Relaxed structures from a DFT study of these cases:
- the Σ3 (55-1)/(117)[1-10] asymmetric tilt grain boundary in fcc Cu; pulled along its normal at 0 K with the lateral lattice held, 53-site bicrystal 2.5 Å across at its narrowest with boundaries 13 Å apart
- a perfect crystal of fcc Cu; in its smallest cell

They can include metastable forms, forms that only their symmetry keeps from distorting, and reference structures, such as a clean host or a free molecule. Many lattices were held, and may come from another functional. Learned potentials proposed many of the starting structures, and made any amorphous part.

A periodic cell (53 Cu atoms), relaxed in RPBE with the lattice held, which leaves a tensile stress of 4.6 GPa along z:
53
Lattice="2.6022 0 0 1.3011 9.2917 0 0 1.2473 28.4221" pbc="T T T"
Cu 1.942 0.029 0.178
Cu 3.25 6.852 0.833
Cu 0.648 4.015 1.07
Cu 1.953 1.842 1.956
Cu 1.948 8.859 2.506
Cu 1.949 5.531 2.632
Cu 0.649 3.415 3.591
Cu 3.251 7.176 4.061
Cu 1.95 1.254 4.445
Cu 1.95 5.079 5.156
Cu 1.949 8.675 5.653
Cu 0.648 2.978 6.116
Cu 3.249 6.682 6.727
Cu 1.949 0.994 7.178
Cu 1.948 4.644 7.74
Cu 1.948 8.293 8.301
Cu 0.647 2.605 8.752
Cu 3.248 6.31 9.365
Cu 1.947 0.611 9.826
Cu 1.946 4.208 10.324
Cu 1.947 8.033 11.036
Cu 0.645 2.11 11.417
Cu 3.246 5.872 11.89
Cu 1.945 3.754 12.848
Cu 3.247 9.722 12.976
Cu 1.942 7.445 13.525
Cu 3.246 5.272 14.41
Cu 0.645 2.434 14.648
Cu 1.951 9.258 15.303
Cu 1.947 6.768 16.007
Cu 1.945 4.127 16.35
Cu 1.949 1.624 16.868
Cu 3.25 8.407 17.483
Cu 3.247 5.78 18.011
Cu 0.646 3.25 18.495
Cu 1.948 10.025 19.043
Cu 1.947 7.453 19.567
Cu 1.946 4.89 20.11
Cu 1.947 2.354 20.634
Cu 3.248 9.095 21.152
Cu 3.248 6.544 21.679
Cu 0.645 3.99 22.224
Cu 0.645 1.438 22.75
Cu 1.946 8.179 23.268
Cu 1.947 5.644 23.793
Cu 1.946 3.081 24.336
Cu 3.246 9.8 24.859
Cu 3.248 7.284 25.408
Cu 0.646 4.754 25.892
Cu 0.644 2.127 26.419
Cu 1.945 8.911 27.035
Cu 1.949 6.407 27.552
Cu 1.947 3.765 27.896

A periodic cell (53 Cu atoms), relaxed in RPBE with the lattice held, which leaves a tensile stress of 7.7 GPa along z:
53
Lattice="2.6022 0 0 1.3011 9.2917 0 0 1.2473 29.2499" pbc="T T T"
Cu 1.94 0.031 0.146
Cu 3.252 6.822 0.786
Cu 0.652 4.053 1.122
Cu 1.959 1.829 2.003
Cu 1.949 8.773 2.463
Cu 1.952 5.611 2.722
Cu 0.654 3.425 3.675
Cu 3.252 7.238 4.227
Cu 1.95 1.234 4.539
Cu 1.953 5.093 5.287
Cu 1.95 8.701 5.875
Cu 0.649 2.984 6.26
Cu 3.252 6.668 6.924
Cu 1.95 1.019 7.398
Cu 1.95 4.642 7.963
Cu 1.951 8.264 8.527
Cu 0.648 2.615 9.002
Cu 3.252 6.299 9.664
Cu 1.951 0.583 10.05
Cu 1.948 4.19 10.638
Cu 1.95 8.048 11.385
Cu 0.649 2.045 11.698
Cu 3.247 5.858 12.25
Cu 1.95 3.673 13.204
Cu 3.254 9.805 13.464
Cu 1.942 7.456 13.921
Cu 0.648 5.23 14.803
Cu 0.65 2.462 15.141
Cu 1.962 9.252 15.78
Cu 1.952 6.744 16.452
Cu 1.951 4.139 16.849
Cu 1.957 1.618 17.388
Cu 3.256 8.385 17.995
Cu 3.252 5.788 18.538
Cu 0.652 3.25 19.043
Cu 1.955 10.012 19.603
Cu 1.953 7.451 20.147
Cu 1.951 4.893 20.693
Cu 1.953 2.35 21.232
Cu 3.253 9.092 21.772
Cu 3.252 6.542 22.314
Cu 0.65 3.99 22.862
Cu 0.65 1.438 23.404
Cu 1.949 8.18 23.943
Cu 1.951 5.639 24.482
Cu 1.95 3.08 25.028
Cu 3.249 9.81 25.572
Cu 3.25 7.281 26.133
Cu 0.65 4.743 26.637
Cu 0.646 2.146 27.18
Cu 1.946 8.913 27.788
Cu 1.951 6.393 28.326
Cu 1.95 3.787 28.723

A periodic cell (53 Cu atoms), relaxed in RPBE with the lattice held, which leaves a tensile stress of 10.4 GPa along z:
53
Lattice="2.6022 0 0 1.3011 9.2917 0 0 1.2473 30.0778" pbc="T T T"
Cu 1.937 0.017 0.113
Cu 3.252 6.774 0.73
Cu 0.653 4.053 1.166
Cu 1.96 1.778 2.076
Cu 1.947 8.62 2.383
Cu 1.952 5.673 2.788
Cu 0.656 3.441 3.753
Cu 3.252 7.29 4.367
Cu 1.953 1.298 4.721
Cu 1.954 5.115 5.4
Cu 1.951 8.735 6.075
Cu 0.65 3.027 6.437
Cu 3.255 6.662 7.094
Cu 1.951 1.053 7.631
Cu 1.951 4.655 8.2
Cu 1.951 8.24 8.739
Cu 0.648 2.632 9.28
Cu 3.252 6.287 9.96
Cu 1.951 0.557 10.295
Cu 1.947 4.18 10.977
Cu 1.95 8.021 11.687
Cu 0.649 1.993 12.008
Cu 3.246 5.853 12.626
Cu 1.947 3.615 13.585
Cu 1.953 0.651 13.984
Cu 1.938 7.502 14.314
Cu 0.645 5.229 15.212
Cu 0.646 2.509 15.641
Cu 1.961 9.268 16.265
Cu 1.947 6.75 16.911
Cu 1.949 4.166 17.353
Cu 1.954 1.632 17.915
Cu 3.252 8.388 18.515
Cu 3.251 5.807 19.07
Cu 0.65 3.264 19.597
Cu 1.95 10.016 20.171
Cu 1.95 7.458 20.729
Cu 1.95 4.902 21.281
Cu 1.95 2.355 21.837
Cu 3.25 9.095 22.394
Cu 3.251 6.541 22.95
Cu 0.649 3.991 23.505
Cu 0.647 1.439 24.062
Cu 1.949 8.176 24.618
Cu 1.95 5.63 25.174
Cu 1.949 3.075 25.727
Cu 3.249 9.809 26.283
Cu 3.249 7.268 26.857
Cu 0.65 4.724 27.387
Cu 0.647 2.146 27.941
Cu 1.943 8.899 28.538
Cu 1.951 6.363 29.102
Cu 1.953 3.782 29.548

A periodic cell (53 Cu atoms), relaxed in RPBE with the lattice held, which leaves a tensile stress of 12.5 GPa along z:
53
Lattice="2.6022 0 0 1.3011 9.2917 0 0 1.2473 30.9056" pbc="T T T"
Cu 3.239 9.283 0.071
Cu 3.248 6.715 0.666
Cu 0.65 4.033 1.179
Cu 1.949 1.737 2.125
Cu 1.943 8.5 2.311
Cu 1.948 5.702 2.828
Cu 0.647 3.447 3.81
Cu 3.246 7.323 4.47
Cu 1.946 1.402 4.961
Cu 1.946 5.134 5.481
Cu 1.945 8.757 6.257
Cu 0.645 3.093 6.638
Cu 3.247 6.65 7.242
Cu 1.945 1.084 7.863
Cu 1.945 4.663 8.431
Cu 1.946 8.214 8.954
Cu 0.643 2.647 9.575
Cu 3.247 6.236 10.223
Cu 1.946 0.538 10.558
Cu 1.945 4.164 11.339
Cu 1.945 7.928 11.905
Cu 0.646 1.966 12.349
Cu 3.244 5.851 13.015
Cu 1.945 3.591 13.99
Cu 1.948 0.78 14.503
Cu 1.943 7.551 14.705
Cu 3.244 5.255 15.643
Cu 0.644 2.57 16.148
Cu 1.954 9.297 16.751
Cu 1.944 6.772 17.389
Cu 1.947 4.205 17.868
Cu 1.95 1.657 18.446
Cu 3.249 8.405 19.038
Cu 3.246 5.833 19.61
Cu 0.648 3.283 20.156
Cu 1.948 10.027 20.739
Cu 1.946 7.469 21.31
Cu 1.947 4.913 21.872
Cu 1.948 2.361 22.441
Cu 3.248 9.097 23.012
Cu 3.248 6.543 23.582
Cu 0.647 3.991 24.144
Cu 0.646 1.435 24.715
Cu 1.947 8.172 25.285
Cu 1.946 5.62 25.854
Cu 1.95 3.065 26.417
Cu 3.246 9.798 26.988
Cu 3.246 7.251 27.569
Cu 0.648 4.7 28.117
Cu 0.645 2.129 28.689
Cu 1.942 8.877 29.28
Cu 1.948 6.326 29.858
Cu 1.951 3.763 30.34

A periodic cell (53 Cu atoms), relaxed in RPBE with the lattice held, which leaves a tensile stress of 11.6 GPa along z:
53
Lattice="2.6022 0 0 1.3011 9.2917 0 0 1.2473 31.3195" pbc="T T T"
Cu 3.249 6.635 0.429
Cu 0.65 4.017 0.957
Cu 1.95 1.736 1.746
Cu 1.948 8.388 1.977
Cu 1.949 5.718 2.681
Cu 0.649 3.389 3.531
Cu 3.252 7.125 4.564
Cu 1.952 4.871 5.349
Cu 1.949 2.179 5.652
Cu 1.952 8.78 6.404
Cu 3.253 6.47 7.15
Cu 0.65 3.633 7.435
Cu 1.952 1.159 8.102
Cu 1.951 8.072 8.955
Cu 1.953 5.187 9.179
Cu 0.649 2.733 9.935
Cu 3.25 9.685 10.697
Cu 3.255 6.773 10.939
Cu 1.946 4.319 11.698
Cu 0.644 1.914 12.538
Cu 1.952 8.404 12.72
Cu 3.242 5.925 13.423
Cu 1.942 3.546 14.249
Cu 1.949 0.639 14.696
Cu 1.937 7.471 15.171
Cu 0.642 5.164 15.971
Cu 0.642 2.488 16.392
Cu 1.959 9.255 17.067
Cu 1.947 6.698 17.712
Cu 1.944 4.122 18.151
Cu 1.954 1.594 18.725
Cu 3.252 8.339 19.329
Cu 3.247 5.758 19.892
Cu 0.649 3.214 20.424
Cu 1.951 9.962 21.004
Cu 1.947 7.401 21.57
Cu 1.948 4.845 22.127
Cu 1.95 2.296 22.689
Cu 3.25 9.033 23.253
Cu 3.249 6.479 23.816
Cu 0.648 3.928 24.374
Cu 0.648 1.374 24.94
Cu 1.947 8.11 25.504
Cu 1.949 5.562 26.064
Cu 1.949 3.006 26.624
Cu 3.248 9.74 27.191
Cu 3.249 7.195 27.764
Cu 0.649 4.649 28.3
Cu 0.647 2.074 28.876
Cu 1.946 8.818 29.461
Cu 1.949 6.274 30.035
Cu 1.951 3.727 30.497
Cu 3.247 10.473 31.128

A periodic cell (53 Cu atoms), relaxed in RPBE with the lattice held, which leaves a tensile stress of 11.4 GPa along z:
53
Lattice="2.6022 0 0 1.3011 9.2917 0 0 1.2473 31.1126" pbc="T T T"
Cu 3.247 6.618 0.465
Cu 0.646 3.988 0.978
Cu 1.945 1.709 1.801
Cu 1.945 8.345 2.078
Cu 1.945 5.676 2.676
Cu 0.643 3.374 3.54
Cu 3.247 7.197 4.454
Cu 1.946 4.904 5.305
Cu 1.943 2.11 5.578
Cu 1.947 8.855 6.284
Cu 3.248 6.525 7.048
Cu 0.644 3.627 7.332
Cu 1.948 1.172 8.034
Cu 1.946 8.097 8.848
Cu 1.947 5.205 9.059
Cu 0.646 2.748 9.838
Cu 3.246 9.697 10.603
Cu 3.248 6.785 10.825
Cu 1.945 4.335 11.582
Cu 0.642 1.924 12.433
Cu 1.946 8.408 12.611
Cu 3.243 5.932 13.307
Cu 1.942 3.556 14.132
Cu 1.947 0.642 14.58
Cu 1.94 7.473 15.055
Cu 0.642 5.164 15.853
Cu 0.643 2.485 16.266
Cu 1.954 9.254 16.944
Cu 1.947 6.695 17.589
Cu 1.945 4.118 18.025
Cu 1.952 1.59 18.598
Cu 3.25 8.334 19.202
Cu 3.248 5.751 19.763
Cu 0.648 3.207 20.293
Cu 1.95 9.954 20.872
Cu 1.947 7.392 21.437
Cu 1.947 4.835 21.993
Cu 1.949 2.285 22.553
Cu 3.249 9.021 23.116
Cu 3.249 6.466 23.677
Cu 0.647 3.914 24.234
Cu 0.647 1.358 24.799
Cu 1.946 8.094 25.36
Cu 1.948 5.544 25.92
Cu 1.948 2.987 26.479
Cu 3.246 9.72 27.044
Cu 3.248 7.175 27.616
Cu 0.647 4.626 28.15
Cu 0.645 2.049 28.727
Cu 1.945 8.799 29.311
Cu 1.947 6.25 29.872
Cu 1.948 3.694 30.341
Cu 3.245 10.444 30.994

A periodic cell (1 Cu atom), relaxed in r2SCAN with the lattice held, which leaves a tensile stress of 0.9 GPa along z:
1
Lattice="2.5334 0 0 0 -0.3548 2.5085 -1.2667 -1.9511 1.0034" pbc="T T T"
Cu 0 0 0

A periodic cell (1 Cu atom), relaxed in r2SCAN with the lattice held, which leaves a tensile stress of 7.2 GPa along z:
1
Lattice="2.5334 0 0 0 -0.3548 2.5837 -1.2667 -1.9511 1.0335" pbc="T T T"
Cu 0 0 0

A periodic cell (1 Cu atom), relaxed in r2SCAN with the lattice held, which leaves a tensile stress of 12.1 GPa along z:
1
Lattice="2.5334 0 0 0 -0.3548 2.659 -1.2667 -1.9511 1.0636" pbc="T T T"
Cu 0 0 0

A periodic cell (1 Cu atom), relaxed in r2SCAN with the lattice held, which leaves a tensile stress of 15.9 GPa along z:
1
Lattice="2.5334 0 0 0 -0.3548 2.7342 -1.2667 -1.9511 1.0937" pbc="T T T"
Cu 0 0 0

A periodic cell (1 Cu atom), relaxed in r2SCAN with the lattice held, which leaves a tensile stress of 18.6 GPa along z:
1
Lattice="2.5334 0 0 0 -0.3548 2.8095 -1.2667 -1.9511 1.1238" pbc="T T T"
Cu 0 0 0

A periodic cell (1 Cu atom), relaxed in r2SCAN with the lattice held, which leaves a tensile stress of 20.2 GPa along z:
1
Lattice="2.5334 0 0 0 -0.3548 2.8847 -1.2667 -1.9511 1.1539" pbc="T T T"
Cu 0 0 0

A periodic cell (1 Cu atom), relaxed in r2SCAN with the lattice held, which leaves a tensile stress of 21.3 GPa along z:
1
Lattice="2.5334 0 0 0 -0.3548 2.96 -1.2667 -1.9511 1.184" pbc="T T T"
Cu 0 0 0

A periodic cell (1 Cu atom), relaxed in r2SCAN with the lattice held, which leaves a tensile stress of 22.1 GPa along z:
1
Lattice="2.5334 0 0 0 -0.3548 3.0352 -1.2667 -1.9511 1.2141" pbc="T T T"
Cu 0 0 0

A periodic cell (1 Cu atom), relaxed in r2SCAN with the lattice held, which leaves a tensile stress of 22.6 GPa along z:
1
Lattice="2.5334 0 0 0 -0.3548 3.1105 -1.2667 -1.9511 1.2442" pbc="T T T"
Cu 0 0 0

A periodic cell (1 Cu atom), relaxed in r2SCAN with the lattice held, which leaves a tensile stress of 22.7 GPa along z:
1
Lattice="2.5334 0 0 0 -0.3548 3.1858 -1.2667 -1.9511 1.2743" pbc="T T T"
Cu 0 0 0

A periodic cell (1 Cu atom), relaxed in r2SCAN with the lattice held, which leaves a tensile stress of 22.6 GPa along z:
1
Lattice="2.5334 0 0 0 -0.3548 3.261 -1.2667 -1.9511 1.3044" pbc="T T T"
Cu 0 0 0

A periodic cell (1 Cu atom), relaxed in r2SCAN with the lattice held, which leaves a tensile stress of 22.5 GPa along z:
1
Lattice="2.5334 0 0 0 -0.3548 3.3363 -1.2667 -1.9511 1.3345" pbc="T T T"
Cu 0 0 0

A periodic cell (1 Cu atom), relaxed in r2SCAN with the lattice held, which leaves a tensile stress of 22.4 GPa along z:
1
Lattice="2.5334 0 0 0 -0.3548 3.4115 -1.2667 -1.9511 1.3646" pbc="T T T"
Cu 0 0 0

A periodic cell (1 Cu atom), relaxed in r2SCAN with the lattice held, which leaves a tensile stress of 22.6 GPa along z:
1
Lattice="2.5334 0 0 0 -0.3548 3.2046 -1.2667 -1.9511 1.2818" pbc="T T T"
Cu 0 0 0

A periodic cell (1 Cu atom), relaxed in PBEsol with the lattice held, which leaves a tensile stress of 0.9 GPa along z:
1
Lattice="2.5238 0 0 0 -0.3534 2.499 -1.2619 -1.9437 0.9996" pbc="T T T"
Cu 0 0 0

A periodic cell (1 Cu atom), relaxed in PBEsol with the lattice held, which leaves a tensile stress of 7.4 GPa along z:
1
Lattice="2.5238 0 0 0 -0.3534 2.5739 -1.2619 -1.9437 1.0296" pbc="T T T"
Cu 0 0 0

A periodic cell (1 Cu atom), relaxed in PBEsol with the lattice held, which leaves a tensile stress of 12.4 GPa along z:
1
Lattice="2.5238 0 0 0 -0.3534 2.6489 -1.2619 -1.9437 1.0596" pbc="T T T"
Cu 0 0 0

A periodic cell (1 Cu atom), relaxed in PBEsol with the lattice held, which leaves a tensile stress of 16.2 GPa along z:
1
Lattice="2.5238 0 0 0 -0.3534 2.7239 -1.2619 -1.9437 1.0895" pbc="T T T"
Cu 0 0 0

A periodic cell (1 Cu atom), relaxed in PBEsol with the lattice held, which leaves a tensile stress of 19.1 GPa along z:
1
Lattice="2.5238 0 0 0 -0.3534 2.7988 -1.2619 -1.9437 1.1195" pbc="T T T"
Cu 0 0 0

A periodic cell (1 Cu atom), relaxed in PBEsol with the lattice held, which leaves a tensile stress of 20.7 GPa along z:
1
Lattice="2.5238 0 0 0 -0.3534 2.8738 -1.2619 -1.9437 1.1495" pbc="T T T"
Cu 0 0 0

A periodic cell (1 Cu atom), relaxed in PBEsol with the lattice held, which leaves a tensile stress of 21.9 GPa along z:
1
Lattice="2.5238 0 0 0 -0.3534 2.9488 -1.2619 -1.9437 1.1795" pbc="T T T"
Cu 0 0 0

A periodic cell (1 Cu atom), relaxed in PBEsol with the lattice held, which leaves a tensile stress of 22.8 GPa along z:
1
Lattice="2.5238 0 0 0 -0.3534 3.0237 -1.2619 -1.9437 1.2095" pbc="T T T"
Cu 0 0 0

A periodic cell (1 Cu atom), relaxed in PBEsol with the lattice held, which leaves a tensile stress of 23.3 GPa along z:
1
Lattice="2.5238 0 0 0 -0.3534 3.0987 -1.2619 -1.9437 1.2395" pbc="T T T"
Cu 0 0 0

A periodic cell (1 Cu atom), relaxed in PBEsol with the lattice held, which leaves a tensile stress of 23.5 GPa along z:
1
Lattice="2.5238 0 0 0 -0.3534 3.1737 -1.2619 -1.9437 1.2695" pbc="T T T"
Cu 0 0 0

A periodic cell (1 Cu atom), relaxed in PBEsol with the lattice held, which leaves a tensile stress of 23.6 GPa along z:
1
Lattice="2.5238 0 0 0 -0.3534 3.2486 -1.2619 -1.9437 1.2995" pbc="T T T"
Cu 0 0 0

A periodic cell (1 Cu atom), relaxed in PBEsol with the lattice held, which leaves a tensile stress of 23.5 GPa along z:
1
Lattice="2.5238 0 0 0 -0.3534 3.3986 -1.2619 -1.9437 1.3594" pbc="T T T"
Cu 0 0 0

A periodic cell (1 Cu atom), relaxed in PBEsol with the lattice held, which leaves a tensile stress of 23.3 GPa along z:
1
Lattice="2.5238 0 0 0 -0.3534 3.4735 -1.2619 -1.9437 1.3894" pbc="T T T"
Cu 0 0 0

A periodic cell (1 Cu atom), relaxed in PBEsol with the lattice held, which leaves a tensile stress of 23.1 GPa along z:
1
Lattice="2.5238 0 0 0 -0.3534 3.5485 -1.2619 -1.9437 1.4194" pbc="T T T"
Cu 0 0 0

A periodic cell (1 Cu atom), relaxed in PBEsol with the lattice held, which leaves a tensile stress of 23.5 GPa along z:
1
Lattice="2.5238 0 0 0 -0.3534 3.3611 -1.2619 -1.9437 1.3444" pbc="T T T"
Cu 0 0 0

A periodic cell (1 Cu atom), relaxed in PBEsol with the lattice held, which leaves a tensile stress of 23.6 GPa along z:
1
Lattice="2.5238 0 0 0 -0.3534 3.3424 -1.2619 -1.9437 1.3369" pbc="T T T"
Cu 0 0 0

A periodic cell (1 Cu atom), relaxed in RPBE with the lattice held, which leaves a tensile stress of 0.9 GPa along z:
1
Lattice="2.6022 0 0 0 -0.3644 2.5766 -1.3011 -2.0041 1.0306" pbc="T T T"
Cu 0 0 0

A periodic cell (1 Cu atom), relaxed in RPBE with the lattice held, which leaves a tensile stress of 5.6 GPa along z:
1
Lattice="2.6022 0 0 0 -0.3644 2.6539 -1.3011 -2.0041 1.0615" pbc="T T T"
Cu 0 0 0

A periodic cell (1 Cu atom), relaxed in RPBE with the lattice held, which leaves a tensile stress of 9.3 GPa along z:
1
Lattice="2.6022 0 0 0 -0.3644 2.7312 -1.3011 -2.0041 1.0925" pbc="T T T"
Cu 0 0 0

A periodic cell (1 Cu atom), relaxed in RPBE with the lattice held, which leaves a tensile stress of 12.2 GPa along z:
1
Lattice="2.6022 0 0 0 -0.3644 2.8084 -1.3011 -2.0041 1.1234" pbc="T T T"
Cu 0 0 0

A periodic cell (1 Cu atom), relaxed in RPBE with the lattice held, which leaves a tensile stress of 14.2 GPa along z:
1
Lattice="2.6022 0 0 0 -0.3644 2.8857 -1.3011 -2.0041 1.1543" pbc="T T T"
Cu 0 0 0
